First-principles data

At the r2SCAN+rVV10 level, a single Ru adatom on Ta(110) with 0.25 ML Pb substituted into the top layer (remark: not checked against measurements; the search for paths was incomplete; a saddle lies slightly off the traced path; a lower route may have been missed; the added element's arrangement is assumed) shows an energy barrier for the exchange mechanism with a surface atom of 0.937 eV.